Formula  Case  Method  Remark  Base-10 logarithm of the limiting high-pressure rate constant k∞ in cm³ molecule⁻¹ s⁻¹ at 100 °C  Base-10 logarithm of the limiting high-pressure rate constant k∞ in cm³ molecule⁻¹ s⁻¹ at 200 °C  Base-10 logarithm of the limiting high-pressure rate constant k∞ in cm³ molecule⁻¹ s⁻¹ at 300 °C  Base-10 logarithm of the limiting high-pressure rate constant k∞ in cm³ molecule⁻¹ s⁻¹ at 400 °C
protonolysis reaction PtF₆ + CH₃C(O)OH → Pt(CH₃C(O)O)F₅ + HF in the gas phase  -  transition-state theory with Eckart tunneling on r2SCAN-D4//ωB97X-D3(BJ)  the same calculation in ωB97M-V missed its lab check on rates; overstated, as the saddle lies below the reactants; strong spin-orbit coupling is left out  -18.8  -17.5  -16.5  -15.9
the gas-phase abstraction Co(EtCp)2 + OH → Co(cyclo[C(CH2CH2)CHCHCHCH])(EtCp) + H2O  -  transition-state theory with Eckart tunneling on PBE0-D3(BJ)//ωB97X-D3(BJ)  not checked against measurements  -10.7  -11.1  -11.4  -11.6
gas-phase proton-transfer reaction WH₂(O)F₂ + H₂ → WH₃(O)F + HF  -  transition-state theory with Eckart tunneling on r2SCAN-D4//ωB97X-D3(BJ) (ωB97X-V for some structures)  the same calculation in ωB97M-V missed its lab check on rates  -26.8  -23.7  -21.7  -20.3
gas-phase proton-transfer reaction Nb(OH)₂F₃ + H₂O → Nb(OH)₃F₂ + HF  -  transition-state theory with Eckart tunneling on CCSD(T)//ωB97X-D3(BJ)  the same calculation in ωB97M-V missed its lab check on rates; a lower saddle may exist; its basis overbinds saddles with such heavy atoms, so the barrier is probably too low  -15.1  -14.7  -14.5  -14.3
SiHF₃ + SiH₄ → SiH₂F₂ + SiH₃F (gas-phase ligand exchange)  -  transition-state theory with Eckart tunneling on r2SCAN-D4//ωB97X-D3(BJ)  not checked against measurements  -36.7  -31.6  -28.3  -25.9
the gas-phase ligand exchange RuCl4 + SiH2Cl2 → RuHCl3 + SiHCl3  -  transition-state theory with Eckart tunneling on ωB97M-V//ωB97X-D3(BJ)  not checked against measurements; a ground state's spin is unsure  -23.9  -22.0  -20.8  -19.9
gas-phase proton-transfer reaction GeCl₄ + HN(CH₃)₂ → GeCl₃N(CH₃)₂ + HCl  -  transition-state theory with Eckart tunneling on r2SCAN-D4//ωB97X-D3(BJ)  the same calculation in ωB97M-V missed its lab check on rates  -17.4  -16.8  -16.4  -16.2
gas-phase ligand exchange TaCp(CO)4 + AlCl3 → TaCl(CO)4 + AlCpCl2  -  transition-state theory with Eckart tunneling on PBE0-D3(BJ)//ωB97X-D3(BJ)  not checked against measurements  -27.8  -23.7  -21.5  -20.5
silyl-transfer reaction ScCl₃ + Si₂Cl₆ → Sc(SiCl₃)Cl₂ + SiCl₄ in the gas phase  -  transition-state theory with Eckart tunneling on r2SCAN-D4//ωB97X-D3(BJ)  not checked against measurements  -26.0  -23.8  -22.3  -21.2
gas-phase protonolysis Al(CH₃CH(CH₃)O)(CH₃O)(CH₃) + CH₃OH → Al(CH₃CH(CH₃)O)(CH₃O)₂ + CH₄  -  transition-state theory with Eckart tunneling on PBE0-D3(BJ)//ωB97X-D3(BJ)  the same calculation in ωB97M-V missed its lab check on rates; overstated, as the saddle lies below the reactants  -12.6  -13.1  -13.4  -13.5
gas-phase reaction Hf(CH3O)(MeCp)2(CH3) + HOSiH2OSiH2OH → Hf(OSiH2OSiH2OH)(MeCp)2(CH3) + CH3OH  path: proton relay through the neighboring OH; second reactant: a molecular model of a pair of neighbouring silanols; surface modeled: silica  transition-state theory with Eckart tunneling on PW6B95-D3(BJ)//ωB97X-D3(BJ)  not checked against measurements; the direct proton transfer may be lower; overstated, as the saddle lies below the reactants  -18.3  -18.4  -18.4  -18.5
gas-phase insertion Ti(CH3)2Cp2 + SiCl2 → Ti(SiCl2CH3)(CH3)Cp2  -  transition-state theory with Eckart tunneling on ωB97M-V//ωB97X-D3(BJ)  this method missed its lab check on rates; overstated, as the saddle lies below the reactants; may be far slower at low pressure  -13.7  -14.1  -14.3  -14.4
reaction of Cu(dmap)2 with CH₃ in the gas phase to form Cu(CH₃N(CH₃)CHCH(CH₃)O)(dmap) + CH₄  dmap: 1-dimethylamino-2-propoxide  transition-state theory with Eckart tunneling on r2SCAN-D4//ωB97X-D3(BJ)  not checked against measurements  -28.2  -25.1  -23.1  -21.7
bimolecular oxidative-addition reaction between Rh(CH₂CHCH₂)(CO)₂(g) and HBr(g) producing RhH(CH₂CHCH₂)Br(CO)₂(g)  -  transition-state theory with Eckart tunneling on r2SCAN-D4//ωB97X-D3(BJ)  the same calculation in ωB97M-V missed its lab check on rates; may be far slower at low pressure  -18.2  -17.2  -16.5  -16.0
bimolecular gas-phase abstraction step SiCl₃ + GeCl₂ → SiCl₄ + GeCl  -  transition-state theory with Eckart tunneling on PBE0-D3(BJ)//ωB97X-D3(BJ)  overstated, as the saddle lies below the reactants  -10.2  -11.2  -11.8  -12.3
gas-phase ligand exchange Pt(acac)2 + AlI3 → Pt(acac)I + Al(acac)I2  acac: acetylacetonate  transition-state theory with Eckart tunneling on ωB97M-V//ωB97X-D3(BJ)  not checked against measurements; a far lower saddle may exist; overstated, as the saddle lies below the reactants; the pair may be trapped as a complex; another path may be far faster  -15.2  -15.4  -15.5  -15.6